Computed values

Co4Nb3TaP4 (space group No. 6) by SevenNet-l3i5 (machine-learned potential) → E_f -0.90 eV atom⁻¹
MnSn4Te2Se3 (space group Cm) by r²SCAN → E_f -0.39 eV atom⁻¹
Al6Ag2NiCo3 (space group No. 107) by r²SCAN → E_f -0.40 eV atom⁻¹
Zn2AuMn (space group No. 119) by PBEsol → E_f -0.05 eV atom⁻¹
BiInS2 (space group No. 12) by HSE06 (remark: doubtful: it includes the strain energy of another functional's geometry) → E_f -0.46 eV atom⁻¹
Zn2Ag7Ca3 (space group No. 166) by r²SCAN+D3(BJ) → E_f -0.22 eV atom⁻¹
Cd4PtPdY3 (space group No. 8) by r²SCAN → E_f -0.65 eV atom⁻¹
GaIn5Se6 (space group No. 8) by PET-OMAD-S+D3(BJ) (machine-learned potential) → E_f -0.44 eV atom⁻¹